- low-density amorphous InGaZnO4 (4.75 g/cm³), O atom (bonded to 1 In, 2 Ga and 1 Zn; 2.73 Å from the defect) at interstitial H (charge -1; as H on metal; nearest metals Ga at 1.6 Å, Zn at 2.4 Å, Ga at 3.3 Å, Zn at 3.4 Å and Zn at 3.5 Å): HSE06 on r2SCAN geometries (remark: such values missed their lab check; a learned potential made the glass; usually not the lowest form at this charge) ¹⁷O quadrupole coupling constant (C_Q) 2.66 MHz